Task: estimate the r2SCAN+rVV10 result for one Kr atom in methylated silica glass (SiCOH) with equal numbers of methyl groups and Si atoms (simulation cell Si22C22O33H66) (most stable location in one simulation box, center-to-nearest-atom distance in undisturbed glass: 2.41 Å, shortest contact: Kr···H 2.82 Å) (remark: not checked against measurements; the glass is a bond-switching model).
Answer: dissolution energy (referenced to the free gas, negative if favorable) -0.18 eV and ZPE correction to the solution energy 0.01 eV

Q: What does optB86b-vdW on r2SCAN geometries give for Si-site Mg (Mg_Si) in Ni3Si (trinickel silicide) (Pm-3m) (Δμi ≤ 0 and vacancy E_f ≥ 0 as the only bounds on the rich limits, no limits from other compounds) (remark: not checked against measurements)?
A: The solution energy of Mg under Ni-rich conditions, relative to bulk Mg is -0.28 eV and the solution energy of Mg under Si-rich conditions, relative to bulk Mg is 1.53 eV.

Q: What does PBEsol on r2SCAN geometries give for Mo-site K (K_Mo) in AlMo3 (Pm-3n) (remark: not checked against measurements)?
A: The heat of solution of potassium (references: bulk K and bulk Mo) is 6.84 eV.

Task: estimate the r2SCAN meta-GGA result for Nb on Si's site in Mo3Si (Pm-3n) (remark: not checked against measurements).
Answer: heat of solution of niobium (references: bulk Nb and bulk Si) 2.28 eV

Task: estimate the r2SCAN meta-GGA result for C-site Sn (Sn_C) in MoC (molybdenum monocarbide) (P-6m2) (remark: not checked against measurements).
Answer: heat of solution of tin (references: bulk Sn, diamond-phase carbon) 8.38 eV

Task: estimate the PBEsol on r2SCAN geometries result for an additional potassium atom in the amorphous W64B20N16 matrix (relaxation started from the biggest holes in the network, averaged over sites) (remark: not checked against measurements; a learned potential made the glass).
Answer: solution energy relative to bulk K 4.29 eV

Q: What does DD-PBE0 on r2SCAN geometries give for an additional iridium atom in the amorphous Si4O5N2 matrix (total charge -1, EF halfway between the band edges, sample mean over cells with the metal at each cell's lowest-energy site) (remark: not checked against measurements; a learned potential made the glass)?
A: The incorporation energy relative to an isolated Ir atom is -3.10 eV.

Task: estimate the DD-PBE0 on r2SCAN geometries result for an extra Ni atom in amorphous Zr2Al2O7 (charge -1, Fermi level at mid-gap, mean over cells' lowest sites) (remark: not checked against measurements; a learned potential made the glass; charge or spin leaves the guest in some cells).
Answer: incorporation energy relative to an isolated Ni atom 0.31 eV

Task: estimate the r2SCAN meta-GGA result for an extra Ni atom in hydrogenated amorphous silicon carbonitride (SiCN:H) with 21% H (charge -1, Fermi level at mid-gap, mean over cells' lowest sites) (remark: not checked against measurements; the glass is a bond-switching model; the guest binds to a flaw of the glass in some cells; the glass settled further in some cells).
Answer: solution energy relative to bulk Ni 0.63 eV and incorporation energy relative to an isolated Ni atom -3.96 eV

Q: What does r2SCAN meta-GGA give for Ta-site K (K_Ta) in TaC (tantalum monocarbide) (Fm-3m) (remark: not checked against measurements)?
A: The heat of solution of potassium (references: bulk K and bulk Ta) is 6.60 eV.

Task: estimate the HSE06 on r2SCAN geometries result for an interstitial Mo atom in sp²-bonded a-BN (total charge +3, EF halfway between the band edges, sample mean over cells with the metal at each cell's lowest-energy site) (remark: not checked against measurements; the glass is a bond-switching model; the guest binds to a flaw of the glass in some cells; the glass settled further in some cells).
Answer: incorporation energy relative to an isolated Mo atom -0.39 eV

Task: estimate the r2SCAN+rVV10 on rescaled r2SCAN geometries result for an interstitial He atom (He_i) in TiC (titanium monocarbide) (Fm-3m) (minimum-energy configuration, He dissolved from the elemental gas) (remark: not checked against measurements).
Answer: dissolution energy neglecting zero-point vibrations 5.02 eV and dissolution energy with r2SCAN zero-point correction 5.10 eV

Q: What does RPBE on r2SCAN geometries give for Sb on Ta's site in Ta2AlC (P63/mmc) (remark: not checked against measurements)?
A: The heat of solution of antimony (references: bulk Sb and bulk Ta) is 4.44 eV.

Q: What does PBEsol on rescaled r2SCAN geometries give for the V_O–F complex in RuO2 (ruthenium(IV) oxide) (P42/mnm) (F coordinated by 3 Ru and 1 O, vacancy formation energy included, F referenced to F2 gas and removed O to elemental O) (remark: not checked against measurements; run without spin, though r2SCAN would give the crystal moments)?
A: The dissolution energy neglecting zero-point vibrations is -0.28 eV and the dissolution energy with r2SCAN zero-point correction is -0.24 eV.

Q: What does PBEsol on r2SCAN geometries give for an additional yttrium atom in the amorphous MoN matrix (relaxation started from the biggest holes in the network, averaged over sites) (remark: not checked against measurements; a learned potential made the glass; the glass settled further at some sites)?
A: The solution energy relative to bulk Y is -2.76 eV.

Q: What does r2SCAN meta-GGA give for an interstitial In atom (In_i) in Ta5N6 (P63/mcm) (remark: not checked against measurements; the ideal crystal is unstable in this method; it pushes an atom of Ta off its site)?
A: The solution energy of In relative to bulk In is 4.64 eV.

Task: estimate the RPBE on rescaled r2SCAN geometries result for the V_Si–S complex in TiSi (titanium monosilicide) (Pnma) (S coordinated by 7 Ti and 2 Si, vacancy formation energy included, S referenced to S2 gas and removed Si to elemental Si) (remark: not checked against measurements).
Answer: dissolution energy neglecting zero-point vibrations 0.09 eV and dissolution energy with r2SCAN zero-point correction 0.11 eV

Q: What does optB86b-vdW on r2SCAN geometries give for an interstitial Au atom (Au_i) in NiSi2 (nickel disilicide) (Fm-3m) (remark: not checked against measurements; it pushes an atom of Si off its site)?
A: The solution energy of Au relative to bulk Au is 3.27 eV.

Task: estimate the r2SCAN+rVV10 on r2SCAN geometries result for an additional manganese atom in the amorphous InGaZnO4 matrix (total charge +4, EF halfway between the band edges, sample mean over cells with the metal at each cell's lowest-energy site) (remark: not checked against measurements; a learned potential made the glass).
Answer: solution energy relative to bulk Mn -3.79 eV and incorporation energy relative to an isolated Mn atom -7.25 eV

Task: estimate the PBEsol on r2SCAN geometries result for Rh-site Hf (Hf_Rh) in RhSi (rhodium silicide) (Pnma) (Δμi ≤ 0 and vacancy E_f ≥ 0 as the only bounds on the rich limits, no limits from other compounds) (remark: not checked against measurements; may not be converged with the cell's size).
Answer: solution energy of Hf under Rh-rich conditions, relative to bulk Hf 1.61 eV and solution energy of Hf under Si-rich conditions, relative to bulk Hf -0.16 eV

Task: estimate the r2SCAN meta-GGA result for an interstitial Ta atom (Ta_i) in HfB2 (hafnium diboride) (P6/mmm) (remark: not checked against measurements; may not be converged with the cell's size; it pushes an atom of B off its site).
Answer: solution energy of Ta relative to bulk Ta 14.63 eV

Task: estimate the r2SCAN meta-GGA result for Ag on a lattice site (Ag_Ta) in Ta (tantalum metal) (P42/mnm) (energetically preferred site among the inequivalent ones) (remark: not checked against measurements).
Answer: solution energy of Ag relative to bulk Ag 0.79 eV

Task: estimate the PBEsol on r2SCAN geometries result for Li on Os's site in OsAl (Pm-3m) (rich limits set by the pure elements or spontaneous vacancies, ignoring other compounds) (remark: not checked against measurements).
Answer: solution energy of Li under Os-rich conditions, relative to bulk Li 0.34 eV and solution energy of Li under Al-rich conditions, relative to bulk Li -0.36 eV

Q: What does RPBE on r2SCAN geometries give for Zr-site Ge (Ge_Zr) in ZrN (zirconium mononitride) (Fm-3m) (remark: not checked against measurements)?
A: The heat of solution of germanium (references: bulk Ge and bulk Zr) is 5.03 eV.